Computed values

Hf<sub>4</sub>S<sub>5</sub>Se<sub>5</sub>Zr (space group Cm), As-for-Se substitution (AsSe) (site 5 of 5), 1 out of 10
functional: HSE06+D3(BJ)
substitutional energy: 2.6 eV

Mg3ZnO4 (space group P4/nmm), (100) surface, 6.0 Å film
functional: PBEsol+D3(BJ)
CBM depth below vacuum: 3.0 eV

BiIrY (space group P-62m), (10-10) slab, 13.1 Å thick film
functional: vdW-DF-cx
remark: doubtful: it includes the strain energy of another functional's geometry
surface energy: 1.3 J/m²

GeMo<sub>2</sub>Si<sub>7</sub>V<sub>2</sub> (space group Cm)
functional: BEEF-vdW
mean density of states in a window of roughly ±0.4 eV centred on E<sub>F</sub>: 0.332 states/eV per atom
energy of mixing ΔE<sub>mix</sub> (reference states: VMoGe<sub>4</sub> and VMoSi<sub>4</sub>, both in space group Cmme): 11.98 meV/atom